{"formula": "Na6Zn(SO4)4·2H2O", "sg": "P-1", "case": "(01-2) surface", "xc": "r2SCAN+rVV10", "surface energy [J/m²]": 0.43}
{"formula": "alpha-CdCrO4", "case": "(011) facet, non-spin-polarized", "xc": "DFT (r2SCAN)", "surface energy [J/m²]": 0.45}
{"formula": "CaNi4As2", "sg": "P42/mnm, tetragonal", "case": "(210) facet, non-spin-polarized", "xc": "DFT (r2SCAN)", "surface energy [J/m²]": 1.33}
{"formula": "D022 TiAl3", "sg": "I4/mmm", "case": "(001) surface", "xc": "DFT (r2SCAN)", "surface energy [J/m²]": 1.95}
{"formula": "NaMg4As3", "sg": "P4/mmm, tetragonal", "case": "(001) facet", "xc": "DFT (r2SCAN)", "surface energy [J/m²]": 0.15}
{"formula": "Mn2Rh", "sg": "I4/mmm, tetragonal", "case": "(001) facet", "xc": "DFT (r2SCAN)", "surface energy [J/m²]": 1.56}
{"formula": "LaPdCuSi2", "sg": "I-4m2, tetragonal", "case": "(103) facet", "xc": "DFT (r2SCAN)", "surface energy [J/m²]": 1.21}
{"formula": "thortveitite-type Sc2Si2O7", "case": "(20-1) facet", "xc": "DFT (r2SCAN)", "surface energy [J/m²]": 1.23}